Cd4Mg2SeS5 [P3m1] | HSE06@PBE | computed band gap E_g 1.87 eV